DFT results

r²SCAN+D3(BJ) predicts that Te substituting for Se in Zn5SSe4 [I-4] (1 in 16) (remark: doubtful: it includes the strain energy of another functional's geometry) has a ΔE<sub>sub</sub> of 0.78 eV.
HISS gives the (010) face of Cu<sub>2</sub>SiTe<sub>3</sub> [Cc, No. 9] (12.5 Å thick layer) a VBM depth below vacuum of 5.69 eV.
r²SCAN predicts that phosphorus substituting for nitrogen in MnN [I4/mmm, No. 139] (1-in-16 replacement) has an electronic DOS in a window of about ±0.4 eV centered on the Fermi energy of 0.301 states/eV per atom, a spin polarization near the Fermi level of 2.25 % and a largest atomic spin magnetic moment of 3.568 μ_B.
OFR2 gives Hf<sub>6</sub>PtTe<sub>2</sub> [P-62m, No. 189] an electronic DOS in a window of about ±0.2 eV centered on the Fermi energy of 0.501 states/eV per atom.
HSE12s predicts that Ag<sub>12</sub>CdMg<sub>10</sub>Pb [C2/m, No. 12] has a theoretical bandgap energy of 0.00 eV.
PBEsol predicts that a neutral missing tin atom in Ge<sub>5</sub>Sn [Pmm2, No. 25] (24-atom supercell) has an electronic DOS in a window of about ±0.4 eV centered on the Fermi energy of 0.270 states/eV per atom.
HSE06 predicts that beryllium substituting for platinum in In<sub>2</sub>Pt<sub>3</sub> [P6<sub>3</sub>/mmc, No. 194] (1-in-24 replacement) (remark: doubtful) has a ΔE<sub>sub</sub> of 0.67 eV.
r²SCAN+rVV10 predicts that a neutral missing rubidium atom (10-fold site) in As<sub>3</sub>Rb<sub>2</sub> [Fmmm, No. 69] (arsenic-rich, 30 atoms/cell) (remark: doubtful: it includes the strain energy of another functional's geometry) has a defect formation energy of 1.06 eV.
WC predicts that a neutral missing oxygen atom (next to 1 Ge and 2 Hf) in GeHf<sub>2</sub>O<sub>8</sub>Ti [P2/m, No. 10] (24-atom supercell, referenced to the pure elements) (remark: doubtful: it includes the strain energy of another functional's geometry) has a defect formation energy of 5.07 eV.
HSE06 predicts that Mo<sub>3</sub>Se<sub>6</sub>TaTe<sub>2</sub> [P3m1, No. 156] has a largest atomic spin magnetic moment of 0.482 μ_B.
r²SCAN predicts that Li4AgCu [Amm2] has an average distance from Li to its 12 nearest neighbors of 2.782 Å.
PBEsol+D3 gives a neutral Ga vacancy (next to 1 Ga and 3 P) in Ga3P2As [C2/m] (36-atom cell) a theoretical HOMO-LUMO gap of 0.000 eV.